A (110) film of PdNi$_4$ (about 9 Å thick ({100} on the underlying cubic axes), with Fe for the outermost Pd) was studied in r2SCAN meta-GGA, where its net magnetic moment equals 0.9 μB/atom. Within SOGGA, the (100) MnGaAl$_2$ surface (space group I4/mmm) (3.7 Å film) is found to have a net magnetic moment of 0.3 μB/atom. Within DFT (PBEsol), the (010) Rh$_6$NiAl$_5$ surface (space group Cmmm) (6.3 Å film) is found to have a net magnetic moment of 0.1 μB/atom. the (100) CeNi$_2$Ge$_2$ surface (space group I4/mmm) (6.1 Å film) was studied in DFT (PBEsol), where its net magnetic moment equals 0.1 μB/atom. Within DFT-LDA, MnAlSi (space group P4/nmm) is found to have a net magnetic moment of 0.6 μB/atom. Within DFT (PBEsol), the (110) surface of TaMn2Ge (space group Fm-3m) (8.3 Å film) is found to have a net magnetic moment of 0.5 μB/atom. CrCo$_5$Ga$_4$ (space group P4/mmm) was studied in r2SCAN meta-GGA, where its net magnetic moment equals 0.4 μB/atom. Within r²SCAN+rVV10, the (100) CaCoNiGe$_2$ surface (space group I-4m2) (7.9 Å film) is found to have a net magnetic moment of 0.2 μB/atom. A (10-11) film of aluminum diboride (about 10 Å thick, with Mn for the outermost Al) was studied in DFT (PBEsol), where its net magnetic moment equals 0.4 μB/atom. A (100) film of Sr$_2$NiO$_3$Cl (about 8 Å thick, with Mn for the outermost Ni) was studied in HSE06 hybrid DFT, where its net magnetic moment equals 0.4 μB/atom. the (001) LaCrS$_3$ surface (space group Pnma) (6.5 Å film) was studied in GAM, where its net magnetic moment equals 0.6 μB/atom. the (110) GdHg surface (space group Pm-3m) (7.8 Å film) was studied in DFT (PBEsol), where its net magnetic moment equals 3.7 μB/atom. Within r²SCAN+rVV10, the (100) surface of Co4Ni5 (space group I4/mmm) (14.7 Å film) is found to have a net magnetic moment of 1.2 μB/atom. Within r2SCAN meta-GGA, a (101) film of Ag$_2$Cu$_3$ (about 8 Å thick, with Ti for the outermost Ag) is found to have a net magnetic moment of 0.2 μB/atom. Within HSE06 hybrid DFT, Pt$_3$Ni$_2$Al (space group Cmmm) (remark: doubtful: the cells may be in different spin or electronic states, so their differences needn't come from the stated change) is found to have a net magnetic moment of 0.5 μB/atom. tetragonal CeMn2Si2 (space group I4/mmm) was studied in DFT (PBEsol), where its net magnetic moment equals 0.7 μB/atom. Within r2SCAN meta-GGA, the (10-11) MnPt$_2$Sn$_4$ surface (space group R-3m) (11.1 Å film) is found to have a net magnetic moment of 0.6 μB/atom. ZrMn$_6$AlInSn$_4$ (space group P-6m2) was studied in BEEF-vdW, where its net magnetic moment equals 1.1 μB/atom. The (101) surface of Fe8Si (space group I4/mmm) (9.3 Å film) was studied in r2SCAN meta-GGA (remark: doubtful: this method may have relaxed the cell to another structure than the given one), where its net magnetic moment equals 2.4 μB/atom. the (10-11) vanadium(III) sulfide surface (space group R-3c) (4.6 Å film) was studied in HSE06 hybrid DFT, where its net magnetic moment equals 0.4 μB/atom. Within DFT-LDA, MnCr$_3$Pt$_{12}$ (space group Im-3m) is found to have a net magnetic moment of 0.7 μB/atom. Within DFT (PBEsol), the (101) Fe$_3$B$_2$ surface (space group P4/mbm) (7.5 Å film) is found to have a net magnetic moment of 1.0 μB/atom. Ba$_2$TbSbO$_6$ (space group Fm-3m) was studied in PBEsol+SOC, where its net magnetic moment equals 0.6 μB/atom. Within DFT (PBEsol), the (001) TaV$_2$Ge$_6$ surface (space group C222) (6.6 Å film) is found to have a net magnetic moment of 0.3 μB/atom.